We ran DFT (PBEsol) on L12 CrPt3 (biaxially strained by -3% in the (110) plane) and found that its net magnetization is 0.66 μB/atom. In the lab, unstrained CrPt3 (Cu3Au type, Pm-3m) shows a saturation moment per atom of 0.545 μB (0 K, ordered state).
We ran DFT-LDA on Sn2GeSe6 (space group R-3, #148) (remark: doubtful: the gap is so narrow that the bands may be inverted) and found that its electron effective mass is 0.30 m0.
When CoSCl (space group C2/m, #12) is calculated with HSE06 hybrid DFT, the computed energy gap is 2.46 eV.
When B3Al5As3Bi5 (space group R3m, #160) is calculated with DFT (PBEsol), the enthalpy of formation is 0.33 eV/atom.
We ran SevenNet-l3i5 (machine-learned potential) on Ba2ZnO3 (space group P-3m1, #164) (remark: without LO-TO splitting) and found that its highest Γ-point phonon frequency is 397 cm^-1.
When IrCo3Ni (space group Imm2, #44) (biaxially strained by +2% in the (010) plane) is calculated with DFT (PBEsol), the net magnetization is 0.00 μB/atom.
We ran EAM (force field) on Pt2Ag3 (space group I4/mmm, #139) (remark: without LO-TO splitting) and found that its highest Γ-point phonon frequency is 183 cm^-1.
We ran DFT (PBEsol) on LaAgIn5 (space group P4/mmm, #123) (remark: without LO-TO splitting) and found that its highest Γ-point phonon frequency is 158 cm^-1.
When YNiS3 (space group Pnma) (-3% biaxial strain in the (001) plane) is calculated with DFT (PBEsol), the distance from nickel to the furthest atom in its first coordination sphere is 2.346 Å and the out-of-plane strain ε_⊥ for the (001) orientation is 8.320 %.
When GeO2 (space group Fm-3m) is calculated with PBEsol+D3(BJ), the enthalpy of formation is -1.19 eV/atom. In experiments on GeO2 (hexagonal, P3121), the formation enthalpy is -551 kJ/mol, or -1.904 eV/atom (298 K).
We ran HSE06+D3 on In3Ga5Se5S3 (space group P3m1, #156) and found that its a is 3.796 Å, its unit-cell edge length c is 32.89 Å, its theoretical density is 4.792 g/cm^3, its average nearest-neighbor distance is 2.478 Å, its minimum first-shell distance around S is 2.393 Å and its distance from sulfur to the furthest atom in its first coordination sphere is 2.497 Å.
We ran r²SCAN+D3(BJ) on C6H6N2OS2 (space group P21, #4) (under 0.5 GPa) and found that its frequency of the lowest Γ-point optical mode (negative values denote imaginary frequencies) is 56.09 cm^-1.
When HfGeO4 (space group I-4m2, #119) is calculated with HSE06 hybrid DFT, the computed E_g (direct) is 5.260 eV.
When VNb3C2N2 (space group P3m1, #156) is calculated with SevenNet-l3i5 (machine-learned potential), the enthalpy of formation is -0.54 eV/atom.
When Sn5C4O (space group R-3m, #166) is calculated with OFR2 (remark: doubtful: it includes the strain energy of another functional's geometry), the enthalpy of formation is 0.70 eV/atom.
We ran HSE06+D3 on AlSCl (space group R3m) (-0.8% uniaxial strain along [11-20]) and found that its computed energy gap is 4.84 eV.